Calculated properties

formula & space group & theory & remark & enthalpy of formation [eV/atom] \\
\hline
SnTi$_{2}$S$_{2}$Se$_{4}$ & P3m1 & rVV10 & - & -0.88 \\
TcPd$_{2}$PtO$_{6}$ (technetium palladium platinum oxide) & Cmmm & DFT (PBEsol) & - & -0.63 \\
RbLiTeBr6 & P312 & WC & - & -1.10 \\
intermetallic Fe$_{7}$Co & Im$\bar{3}$m & DFT (PBEsol) & - & 0.00 \\
NbWS$_{4}$ (niobium tungsten sulfide) & P2/m & rVV10 & - & -0.88 \\
KCsSbH & P3m1 & MACE-MPA-0 (machine-learned potential) & - & -0.31 \\
Zn$_{4}$S$_{2}$SeTe & P3m1 & revTPSS & - & -0.57 \\
VWTi$_{2}$Si$_{4}$ (vanadium tungsten titanium silicide) & Pmm2 & HSE06 hybrid DFT & doubtful: it includes the strain energy of another functional's geometry & -0.35 \\
Sc$_{3}$In$_{3}$TiSe$_{8}$ (scandium indium titanium selenide) & R$\bar{3}$m & optB88-vdW & doubtful: it includes the strain energy of another functional's geometry & -1.24 \\
CsPdI$_{3}$ (cesium palladium iodide) & C2/m & r2SCAN meta-GGA & - & -1.03 \\
In$_{5}$P$_{3}$SO$_{2}$ & Pmm2 & r2SCAN meta-GGA & - & -0.68 \\
TiHfSi$_{2}$ (titanium hafnium silicide) & Pmc2$_{1}$ & HSE06 hybrid DFT & doubtful: it includes the strain energy of another functional's geometry & -0.83 \\